Compound  System  Functional  Remark  log10(sr) at 300 °C, with sr the reactive sticking coefficient without blocking by the layer
the reaction HCOOH* → HCO* + OH* on Ru(0001) precovered with 2.9 CH2CHCH2 per nm²  1.02 nm² cell  harmonic transition-state theory on r2SCAN+rVV10//rev-vdW-DF2  the same calculation in rev-vdW-DF2 missed its lab check on clean surfaces' barriers; any barrier to entering the layer is left out  0.0